[r2SCAN+rVV10 on r2SCAN geometries] Ru [P63/mmc], brittle cleavage along a (0001) sheet of V solutes occupying Ru lattice sites, V areal density 3.95 nm⁻², i.e. 1 per 4 in-plane primitive cells, uncharged cell, interlayer spacing 2.13 Å at the cut (remark: the same calculation in r2SCAN missed its lab check; r2SCAN probably overstates the clean faces' magnetism): relaxed ΔW_sep per V atom (bulk-to-surface E_seg, negative if embrittling) = 0.05 eV, relative change in relaxed cleavage energy compared with the pristine crystal = 0.5 %